First-principles data

Task: estimate the r2SCAN+rVV10 result for a free-standing (001) film of 6 cation layers cut from monoclinic (P21/c) Hf0.5Zr0.5O2 (Hf and Zr in alternate planes, with 4 H2O taken up on each face per 27 Å² cell) (remark: not checked against measurements).
Answer: relative energy (references: bulk monoclinic P21/c and free H₂O, 0 K) -280.8 meV per cation and energy of the uncleaved crystal above the bulk monoclinic phase (space group P21/c) 0.4 meV per cation

Q: What does PBEsol on r2SCAN+rVV10 geometries give for an isolated slab with 6 metal-atom layers built from bulk non-polar Pbcn ZrO₂ in the (001) orientation (indexed on a 5.0 × 5.6 × 5.2 Å cell, with 1 H2O taken up on each face per 28 Å² cell) (remark: not checked against measurements; the Pbcn crystal isn't quite a minimum; it may have no barrier to the lower form; only metastable)?
A: The relative energy (references: bulk monoclinic P21/c and free H₂O, 0 K) is 362.6 meV per cation.

Q: What does r2SCAN+rVV10 give for an unsupported 6-cation-layer HfO₂ (100) slab cleaved from the monoclinic P21/c phase (with 1 H2O taken up on each face per 27 Å² cell) (remark: not checked against measurements)?
A: The relative energy (references: bulk monoclinic P21/c and free H₂O, 0 K) is 273.6 meV per cation.